Calculated properties

When interstitial B at the (110) twin boundary in NiSi with the MnP structure (1 solute atom per 0.68 nm²) is calculated with RPBE (remark: not checked against measurements), the minimum segregation energy over all sites, referenced to an interstitial site in bulk NiSi (negative = attractive) is -0.51 eV.